Calculations on nitrogen at the arsenic position adjacent to a vacant gallium site in zinc blende gallium(III) arsenide [F-43m] (charge -1, spin 1, about Cs symmetry, nucleus: As with 4 Ga at 2.45 to 2.48 Å, 4.08 Å from the atom with the most spin, mean of 2 alike) with PBEsol on HSE06 geometries (remark: the isotropic part lacks core polarization; in a test radical the isotropic part was over 25% off the all-electron value) yield an isotropic part of the ⁷⁵As hyperfine interaction of 8.96 MHz and an axial hyperfine interaction parameter b for ⁷⁵As (where A∥ = a + 2b) of 8.16 MHz.